Calculated properties

## rock-salt MgSe (Fm3̄m), (110)-plane biaxial strain: +4.5%
DFT-PBEsol results
volume: 21.6 Å³ per atom

## Mo₂TaN₃ (Amm2)
vdW-DF2 results
volume: 11.2 Å³ per atom

## IrNbTa₂ (P4/mmm)
vdW-DF-cx results
volume: 16.6 Å³ per atom

## Ag₂CuPt (P4mm)
DFT-PBEsol results
volume: 14.9 Å³ per atom